Computed values

hexagonal Mg7Li (P-6m2), Pb(Mg) (site 2 of 3), on 1 of 21 sublattice sites | GGA-PBEsol | a-axis length 6.334 Å | c lattice constant 5.104 Å | average distance from the dopant site to its 12 nearest neighbors 3.170 Å | per-atom volume change ΔV/V_0 0.720 %